WMoRu2 in Cmmm by HSE12 => calculated band-gap energy 0.00 eV
Zr$_{5}$Mo in No. 12, ε$_{biax}$ = +1.2% in the (001) plane by r2SCAN meta-GGA => calculated band-gap energy 0.00 eV